DFT results

## isolated Mg atom on unsupported graphene with a divacancy whose rim has 4 C sites occupied by N
r2SCAN+rVV10 results
remark: this method missed its lab check
binding energy (at its deepest site, against the free atom, positive if bound): 6.11 eV
energy relative to bulk Mg (at its deepest site): -4.30 eV
energy relative to an adatom on the pristine sheet (at its deepest site): -5.97 eV

## one Li atom on free-standing graphene with a single C vacancy, at 2% biaxial tension
r2SCAN+rVV10 results
remark: this method missed its lab check
binding energy (at its deepest site, against the free atom, positive if bound): 3.05 eV
energy relative to the free atom (at the transition state for passing through): -0.66 eV
energy relative to bulk Li (at its deepest site): -1.43 eV
energy relative to bulk Li (at the transition state for passing through): 0.96 eV

## lone Ga atom on free-standing graphene with a triangular tetravacancy (central C and its three neighbours missing) singly H-terminated at its 6 rim sites
HSE06+rVV10 on r2SCAN+rVV10 geometries results
remark: the same calculation in r2SCAN+rVV10 missed its lab check
binding energy (at its deepest site, against the free atom, positive if bound): 1.88 eV
energy relative to the free atom (at the transition state for passing through): -0.23 eV
energy relative to an adatom on the pristine sheet (at its deepest site): -0.88 eV
energy relative to an adatom on the pristine sheet (at the transition state for passing through): 0.77 eV

## Cu (space group Fm-3m), Mn_Cu + C_i defect complex, 108-site supercell, pair separation 1.86 Å, 4 common host neighbors, C coordinated by 5 Cu
DFT (r2SCAN) results
remark: not checked against measurements
binding energy (positive if they attract): 0.386 eV